First-principles data

cubic BAs in F-43m; GW (G0W0@PBE); calculated minimum direct band gap 4.112 eV; vs lab value: smallest direct gap = 4.12 eV (298 K, ellipsometry)
VNbN2 in P-6m2, on the lattice of HfNbN2; LDA; average DOS within approximately ±0.2 eV of the Fermi level 0.425 states/eV per atom; ⟨v_F⟩ 2.850 10⁵ m/s